Computed values

According to WC, MgNiPdAl (I4/mmm) (remark: doubtful: it includes the strain energy of another functional's geometry) has an alloy formation enthalpy from the P4/mmm parent compounds MgNi₂Al and MgPd₂Al of 22.16 meV atom⁻¹.